cesium aluminum molybdenum oxide CsAlMo<sub>2</sub>O<sub>8</sub> (space group #164) / GLLB-SC / computed ΔE<sub>g</sub> (smallest vertical gap minus band gap, GLLB-SC) 0.00 eV